DFT results

1. TiPt2Al5 (I4/mmm): vdW-DF-cx electronic density of states near the Fermi level (within about 0.2 eV) 0.309 states/eV per atom
2. Ge3SiC2 (Cm): r²SCAN electronic density of states near the Fermi level (within about 0.2 eV) 0.059 states/eV per atom
3. Mn$_{2}$AlAu (P4/mmm, #123): r²SCAN electronic density of states near the Fermi level (within about 0.2 eV) 0.698 states/eV per atom, Fermi velocity averaged over the Fermi surface 3.405 10⁵ m/s, spin polarisation of the electronic states near the Fermi level -39.89 %, maximum local spin moment 3.449 μ_B
4. CoSi (C2/m, #12): r²SCAN electronic density of states near the Fermi level (within about 0.2 eV) 0.455 states/eV per atom
5. La$_{2}$FeO$_{4}$ (I4/mmm, #139): MS1 electronic density of states near the Fermi level (within about 0.2 eV) 0.336 states/eV per atom, spin polarisation of the electronic states near the Fermi level -61.40 %, maximum local spin moment 2.386 μ_B
6. YFeSn (P4/nmm, #129), lattice parameters set to YFeGe values: PBEsol electronic density of states near the Fermi level (within about 0.2 eV) 1.015 states/eV per atom, spin polarisation of the electronic states near the Fermi level -37.51 %, maximum local spin moment 0.475 μ_B
7. Sc$_{2}$Fe$_{2}$CoAl (C2/m, #12), +2% (100) biaxial strain: TM electronic density of states near the Fermi level (within about 0.2 eV) 0.749 states/eV per atom, spin polarisation of the electronic states near the Fermi level -9.63 %, maximum local spin moment 1.766 μ_B
8. UPtSn (P$\bar{6}$2m, #189): LDA (VWN) electronic density of states near the Fermi level (within about 0.2 eV) 2.578 states/eV per atom, spin polarisation of the electronic states near the Fermi level 71.97 %, maximum local spin moment 2.173 μ_B
9. WC-type MoC: SCAN electronic density of states near the Fermi level (within about 0.2 eV) 0.196 states/eV per atom, Fermi velocity averaged over the Fermi surface 5.818 10⁵ m/s
10. GeSiC (I41md): HSE06 electronic density of states near the Fermi level (within about 0.2 eV) 0.058 states/eV per atom
11. MnRu2Co (I4/mmm), on the lattice of MnFe2Co: r²SCAN electronic density of states near the Fermi level (within about 0.2 eV) 0.931 states/eV per atom, Fermi velocity averaged over the Fermi surface 4.776 10⁵ m/s, spin polarisation of the electronic states near the Fermi level -5.80 %, maximum local spin moment 1.832 μ_B
12. Mn$_{2}$Pd$_{3}$Ni (C2/m, #12), -2.4% [010] uniaxial strain, lateral dimensions fixed: PBEsol electronic density of states near the Fermi level (within about 0.2 eV) 0.743 states/eV per atom, spin polarisation of the electronic states near the Fermi level -5.76 %, maximum local spin moment 3.667 μ_B, energy relative to the unstrained structure 5.915 meV/atom, uniaxial tensile stress (negative in compression) -5.675 GPa
13. YSc$_{2}$InN (P4/mmm, #123): PBEsol electronic density of states near the Fermi level (within about 0.2 eV) 0.455 states/eV per atom
14. Sc$_{3}$Mn$_{2}$PtGe$_{3}$ (Amm2, #38), non-spin-polarized: vdW-DF2 electronic density of states near the Fermi level (within about 0.2 eV) 0.854 states/eV per atom, energy referenced to the solution from a ferromagnetic initial guess 209.7 meV per Mn atom
15. Y2BiO2 (I4/mmm): SCAN electronic density of states near the Fermi level (within about 0.2 eV) 0.115 states/eV per atom
16. Mn2B3 (P63/mmc): HSE06 electronic density of states near the Fermi level (within about 0.2 eV) 0.187 states/eV per atom, VRH shear modulus G 233.9 GPa, aggregate Young's modulus Y (VRH) 565.0 GPa, single-crystal elastic constant C11 543.5 GPa, single-crystal elastic constant C12 195.5 GPa, single-crystal elastic constant C13 168.4 GPa